PBEsol on r2SCAN geometries gives one extra Ir atom in 7% F fluorosilicate glass (SiOF) (averaged over the lowest-energy site in each cell) (remark: not checked against measurements; the glass is a bond-switching model) an acceptor ionization energy (-1/0) of 3.62 eV.
DD-RSH-CAM predicts that Cr on Ga's site in β-Ga2O3 (C2/m) (on the 4i site with 6 O neighbours at a mean 2.00 Å) (remark: less sure for a partly filled d or f shell; a charge may not be stable; the carriers may be the host's own; the host's gap may be too wide; this method missed its lab check) has a (+1/+2) level relative to the valence band maximum of 1.33 eV and a (+1/+2) level's depth below the conduction band minimum of 4.42 eV.
r2SCAN+rVV10 with HSE06 band edges + a hydrogenic model with r2SCAN's band mass gives an arsenic substitutional on sulfur (As(S)) in 2H-MoS₂ (remark: this method missed its lab check) an acceptor ionization energy (-1/0) of 0.09 eV and a (-1/0) level's depth below the conduction band minimum of 1.39 eV.
HISS predicts that molybdenum at an interstitial site (Moᵢ) in wurtzite GaN (P6₃mc) (total magnetic moment 2 μB for q = +2 and 1 μB for q = +1) (remark: this method missed its lab check) has a (+1/+2) level relative to the valence band maximum of 2.86 eV and a (+1/+2) level's depth below the conduction band minimum of 1.20 eV.
PBEsol on r2SCAN geometries gives a single interstitial Sb atom in a-Al₂O₃ (averaged over the lowest-energy site in each cell) (remark: not checked against measurements; a learned potential made the glass; charge or spin leaves the guest in some cells; an electronic state is unsure; inside a band) a (+3/+4) level relative to the valence band maximum of -0.53 eV.
HISS gives titanium at a substitutional site (Ti(Ge)) in diamond-cubic Ge (Fd3̄m) (total magnetic moment 0 μB for q = 0 and 1 μB for q = -1) (remark: this method missed its lab check) an acceptor ionization energy (-1/0) of 0.31 eV and a (-1/0) level's depth below the conduction band minimum of 0.76 eV. As measured, Ge (Fd-3m) has a defect level above the valence band of 0.028 eV (for Ti, single acceptor, 0/-, substitutional, corrected for Poole-Frenkel effect, DLTS).
dielectric-dependent range-separated hybrid r2SCAN predicts that an adatom of F on free-standing monolayer GaTe (remark: the same atoms are lower as another defect; such values missed their lab check) has a (0/+1) level relative to the valence band maximum of 1.25 eV, a donor ionization energy (0/+1) of 1.58 eV, an ε(+1/0) vs. vacuum of -4.84 eV, an acceptor ionization energy (-1/0) of 1.47 eV, a (-1/0) level's depth below the conduction band minimum of 1.37 eV and an ε(0/-1) vs. vacuum of -4.62 eV.
DD-RSH-CAM predicts that a boron substitutional on oxygen (B(O)) in α-Al₂O₃ (remark: a charge may not be stable; the host's gap may be too wide) has a (0/+1) level relative to the valence band maximum of 6.08 eV, a donor ionization energy (0/+1) of 3.90 eV, an acceptor ionization energy (-1/0) of 6.19 eV and a (-1/0) level's depth below the conduction band minimum of 3.79 eV.
DD-RSH-CAM gives As on B's site in h-BN (P63/mmc) (remark: a charge may not be stable) a (+1/+2) level relative to the valence band maximum of 1.37 eV, a (+1/+2) level's depth below the conduction band minimum of 5.36 eV, a (0/+1) level relative to the valence band maximum of 1.59 eV and a donor ionization energy (0/+1) of 5.14 eV.
HSE06 gives Sb_Sn in free-standing puckered monolayer SnS (remark: the defect holds the carrier little better than the perfect sheet does; an unsure charge correction; such values missed their lab check) a (-2/-1) level relative to the valence band maximum of 2.68 eV, a (-2/-1) level's depth below the conduction band minimum of -0.45 eV and an ε(-1/-2) vs. vacuum of -2.53 eV.
HSE06 predicts that free-standing GaSe monolayer with an O adatom (remark: the same atoms are lower as another defect; such values missed their lab check) has an acceptor ionization energy (-1/0) of 3.11 eV, a (-1/0) level's depth below the conduction band minimum of -0.26 eV, an ε(0/-1) vs. vacuum of -3.21 eV, a (-2/-1) level relative to the valence band maximum of 3.19 eV, a (-2/-1) level's depth below the conduction band minimum of -0.34 eV and an ε(-1/-2) vs. vacuum of -3.12 eV.
DD-RSH-CAM gives Ti on Mg's site in MgO (Fm-3m) (remark: less sure for a partly filled d or f shell; a charge may not be stable; the host's gap may be too wide; this method missed its lab check) an acceptor ionization energy (-1/0) of 8.52 eV and a (-1/0) level's depth below the conduction band minimum of 0.01 eV.
HSE06 gives N on O's site in monoclinic HfO2 (P21/c) (in its lowest form at each charge) (remark: not checked against measurements) a (+2/+4) level relative to the valence band maximum of 1.29 eV.
dielectric-dependent range-separated hybrid r2SCAN gives Mo-site W paired with a neighbouring Se vacancy in free-standing ML 2H-MoSe₂ (remark: such values missed their lab check) an acceptor ionization energy (-1/0) of 1.76 eV, a (-1/0) level's depth below the conduction band minimum of 0.68 eV and an ε(0/-1) vs. vacuum of -4.23 eV.
rev-vdW-DF2 predicts that Bi adatom on free-standing monolayer 2H-WS₂ (remark: such values missed their lab check) has a (0/+1) level relative to the valence band maximum of 0.42 eV, a donor ionization energy (0/+1) of 1.44 eV and an ε(+1/0) vs. vacuum of -5.51 eV.
r2SCAN with HSE06 band edges predicts that a germanium substitutional on beryllium (Ge(Be)) in bromellite (BeO) (remark: not converged with the cell's size; an unsure finite-size correction; a charge may not be stable; the host's gap may be too narrow) has a (-4/-3) level relative to the valence band maximum of 8.53 eV and a (-4/-3) level's depth below the conduction band minimum of 1.04 eV.
G0W0 from r2SCAN + r2SCAN relaxation energies predicts that interstitial Ni in zinc-blende AlP (F-43m) (remark: a lower state may be missing; less sure for a partly filled d or f shell; not converged with the cell's size; not checked against measurements) has a (0/+1) level relative to the valence band maximum of 1.01 eV.
r2SCAN with HSE06 band edges predicts that N on O's site in ZrO2 (Pca21) (on the 4a site with 3 Zr + 1 O neighbours at a mean 2.23 Å) (remark: the host's gap may be too narrow; this method missed its lab check) has an acceptor ionization energy (-1/0) of 2.21 eV and a (-1/0) level's depth below the conduction band minimum of 3.29 eV.
r²SCAN gives an iridium substitutional on silicon (Ir(Si)) in alpha-quartz SiO₂ (total magnetic moment 1 μB for q = +2 and 0 μB for q = +1) (remark: one charge would lose its carrier to a band; this method missed its lab check) a (+1/+2) level relative to the valence band maximum of -0.31 eV and a (+1/+2) level's depth below the conduction band minimum of 6.92 eV.
r²SCAN predicts that a silicon vacancy (V(Si)) in 4H-SiC (most favourable atomic arrangement for each defect charge) (remark: the spin is unsure; not checked against measurements) has an acceptor ionization energy (-1/0) of 0.90 eV, a pressure coefficient of ε(0/-1) − E_V of -6 meV/GPa and a shift per unit pressure of the (0/-1) trap depth measured from the conduction band edge, E_C − E_T of 8 meV/GPa.
HSE06 predicts that a molybdenum substitutional on indium (Mo(In)) in bixbyite In₂O₃ (most favourable atomic arrangement for each defect charge) (remark: not checked against measurements) has a (+1/+2) level relative to the valence band maximum of 2.29 eV, a pressure coefficient of ε(+2/+1) − E_V of -11 meV/GPa and a shift per unit pressure of the (+2/+1) trap depth measured from the conduction band edge, E_C − E_T of 48 meV/GPa.
DD-RSH-CAM predicts that a strontium substitutional on silicon (Sr(Si)) in zinc-blende Ge₀.₅Si₀.₅ (remark: not converged with the cell's size) has a (0/+1) level relative to the valence band maximum of 0.21 eV and a donor ionization energy (0/+1) of 0.80 eV.
DD-PBE0 on r2SCAN geometries gives a single interstitial Ru atom in a-TiO₂ (averaged over the lowest-energy site in each cell) (remark: not checked against measurements; a learned potential made the glass) a (+3/+4) level relative to the valence band maximum of 2.16 eV and a (+2/+3) level relative to the valence band maximum of 2.68 eV.
DD-RSH-CAM gives an erbium substitutional on silicon (Er(Si)) in sinoite (Si₂ON₂) (remark: the host's gap may be too wide; this method missed its lab check; 4f levels left out) an acceptor ionization energy (-1/0) of 2.10 eV and a (-1/0) level's depth below the conduction band minimum of 6.01 eV.